First-principles data

NaGaSe2 (I4/mcm) | DFT-r2SCAN | density 4.49 g/cm³ | energy above competing phases 21 meV/atom | cohesive energy 3.24 eV/atom
FeSc4V3O16 (P-4m2) | r²SCAN+U | shear modulus 51 GPa | Young's modulus 137 GPa
Zr2MnIr5B2 (P4/mbm), (100) surface plane | DFT-r2SCAN | surface energy 2.62 J/m2
BaB2C2 (P4/mbm) | DFT-PBEsol | density 4.69 g/cm³ | energy above competing phases 67 meV/atom | states at Fermi level 0.10 per eV per atom
low-temperature clinopyroxene LiCrSi2O6 | r²SCAN+U | computed least direct gap 3.71 eV
CsSc4FeIrTe2 (P4/mmm) | DFT-r2SCAN | shear modulus 24 GPa | Young's modulus 58 GPa
β-CuGaO2, without spin polarization | HSE06+D3 | energy of formation -1.28 eV/atom
Mo4Sb2O17 (P-1) | DFT-r2SCAN | computed band gap 1.65 eV
CuMgGa2Si3BN8 (Pc), substitutional iron impurity at the gallium site | r²SCAN, against HSE06's band edges | defect's acceptor level, above the valence-band top 1.85 eV | defect's deepest level, from the nearer band edge 1.75 eV
LuSc2N (P63/mmc) | DFT-r2SCAN | volume 18.9 Å³/atom
Ba3Sc10Ru8 (Cmcm) | DFT-r2SCAN | volume 25.3 Å³/atom
fergusonite LaNbO4 (C2/c), neutral oxygen-site vacancy, O-rich growth conditions | DFT-r2SCAN | defect formation energy 6.10 eV
ErNi2B2 (C2/c), (021) surface plane, without spin polarization | DFT-r2SCAN | surface energy 1.99 J/m2
Cd2Zn2PSe2Br (Pc) | r²SCAN+rVV10 | net moment 0.00 μB/atom
Cs2GeSe3 (C2/m) | DFT-r2SCAN | electronic permittivity by r2SCAN 3.80
ScTa4Ge3 (I4/mcm) | DFT-r2SCAN | shear modulus 105 GPa | Young's modulus 263 GPa
Sr4SmAsS4 (I4/m) | r²SCAN+rVV10 | volume 27.1 Å³/atom
AgInSn2Se2S4 (I41/amd) | DFT-r2SCAN | density 5.02 g/cm³ | energy above competing phases 21 meV/atom | cohesive energy 3.35 eV/atom
columbite-type NiV2O6 | r²SCAN+U+rVV10 | shear modulus 80 GPa | Young's modulus 209 GPa
ZrIrGa2 (Cmcm) | DFT-r2SCAN | net moment 0.00 μB/atom
Ti5O (C2/c), (110) surface | DFT-r2SCAN | surface energy 2.26 J/m2
AgAuScInO4 (R3m) | r²SCAN+rVV10 | shear modulus 35 GPa | Young's modulus 98 GPa
NaLiS3 (P-1) | DFT-r2SCAN | volume 21.5 Å³/atom
ReTcTe4 (P-1) | vdW-DF-cx | energy of formation -0.16 eV/atom
Nb8Sn3C6 (P-6m2) | r²SCAN+rVV10 | volume 14.2 Å³/atom
LiNbO3-type LiTaO3 | DFT-r2SCAN | density 7.45 g/cm³ | energy above competing phases -38 meV/atom | cohesive energy 6.56 eV/atom; vs measured: density 7.3 g/cm³
Sc9Al (P-6m2) | DFT-r2SCAN | volume 24.2 Å³/atom
Sr2Ca2Be3(SO4)F12 (P-4) | r²SCAN+rVV10 | energy of formation -3.56 eV/atom
Be3B7N7Te3 (P1) | DFT-r2SCAN | energy of formation -1.07 eV/atom
Rb2Sn2O3 (R-3m), (01-15) surface | DFT-r2SCAN | surface energy 0.43 J/m2
Lu5Se6S2 (P4332) | r²SCAN+rVV10 | bulk modulus 44 GPa
CaPdTe (F-43m) | r²SCAN+rVV10 | density 6.31 g/cm³ | energy above competing phases 96 meV/atom | cohesive energy 4.24 eV/atom